Compound; Functional; Remark; Length of the breaking Ti-N bond in the transition state [Å]; net adsorbate charge at the transition state from Bader analysis [e]; Zero-point energy correction to the forward activation energy [eV]
elementary step Ti(NH)Br* → TiBr* + NH* on TiN(100) with mixed N/Ti termination; rev-vdW-DF2; the saddle has no imaginary mode on a rigid slab; 4.29; -0.55; -0.01